Crystal	Case	Method	Remark	Vacuum level (VL) shift due to the adsorbate, referenced to the adsorbate-free surface [eV]
OH-terminated amorphous SiO2 (4.1 OH nm⁻²)	adsorbed product of the step O-H* + SiMe3(OEt) → O-SiMe2(OEt)* + CH4, coverage 0.69 × 10¹⁴ cm⁻²	r2SCAN on r2SCAN+rVV10 geometries	one small patch, and a learned potential made the glass; the surface is metastable, as it has a lower form; the product may have lower forms	-0.18